Calculations on an O atom (neighbours Ga at 1.86 Å (which has 5 O), Ga at 1.86 Å (3 O), Ga at 2.16 Å (5 O); 3.13 Å from the defect) at an O vacancy (charge 0; the missing O was bonded to 1 In and 2 Ga; nearest metals Ga at 1.4 Å, Ga at 1.5 Å, In at 2.3 Å, In at 3.3 Å and In at 3.7 Å) in a-InGaZnO4 (cooling rate 270 K/ps) (broadened by 1 eV, energy scale aligned to the experimental peak of ZnO) with r²SCAN with a full core hole (remark: such values missed their lab check; a learned potential made the glass; includes a lasting rearrangement of the glass) yield an E_onset (O K-edge, σ = 0.25 Mb) of 531.95 eV, a center of gravity of the O K-edge absorption from 528 to 548 eV of 538.55 eV, a X-ray absorption peak energy E_p (O K edge, 1st of 2 peaks) of 534.5 eV and an O K-edge photoabsorption peak location (no. 2 of 2) of 539.7 eV.